Simulation summary

NH$_2$ on γ-phase TiAl(110) with Al termination (supercell area of 1.37 nm²) was studied in r²SCAN+rVV10//rev-vdW-DF2 (remark: not checked against measurements; at best metastable in rev-vdW-DF2; a forced packing, past saturation; the slab's lower magnetic state isn't used), where its average formation energy per adsorbate at a coverage of 17.5 nm⁻², relative to gas-phase NH$_3$ and H$_2$ equals -0.10 eV. Within rev-vdW-DF2, AlCl2F* → AlCl2* + F* on the Al-terminated Al3Ti(110) surface is found to have a length of the breaking Al-F bond in the transition state of 3.10 Å, a TS imaginary mode frequency with a frozen slab (absolute value) of 118 cm-1, a net adsorbate charge at the transition state from Bader analysis of -1.61 e and a zero-point energy contribution to the forward activation barrier of -0.02 eV. Within HSE06 on r²SCAN geometries, an In atom (neighbours O at 2.08, 2.15, 2.16, 2.18 and 2.19 Å; nearest metal Zn at 3.16 Å; 5.02 Å from the defect) at an O vacancy (charge +1; the missing O was bonded to 2 In, 1 Ga and 1 Zn; nearest metals In at 2.1 Å, Zn at 2.3 Å, In at 2.6 Å, In at 3.2 Å and Ga at 3.2 Å) in amorphous InGaZnO_x (In/Ga/Zn molar ratio 5/1/3) (remark: a learned potential made the glass; it may ionize in a larger cell; this form is never the stable one in HSE06) is found to have a l = 0 component of the spin population in the atom's PAW augmentation sphere of 0.005 electrons, an α minus β p-electron population in the atom's PAW sphere of 0.000 electrons and a d-projected spin population within the atomic PAW sphere of 0.000 electrons. Within ωB97M-V/SMD//B3LYP-D4 with 12 explicit outer waters, [Cu(OH)3(H2O)2]⁻(aq) (square pyramidal, doublet) is found to have a net IAO charge on the outer-sphere waters of -0.43 e.